Computed values

bare NiSi (010) substrate (Pnma axes, b < a, c), surface Si atom (bonded to 4 Ni and Si, and to C of the adsorbate; level with the adsorbate-free surface's top heavy atom) beside intact adsorbed acetylacetone (enol), adsorbate coverage of 0.89 per nm² by r2SCAN+rVV10 (remark: the thin slab distorts; the surface is metastable, as it has a lower form) → shortest Si-Ni bond distance 2.32 angstrom, Si-Ni bond length (max) 2.42 angstrom, d(Si–Si) 2.60 angstrom, r(Si_surf–C_ads) 1.97 angstrom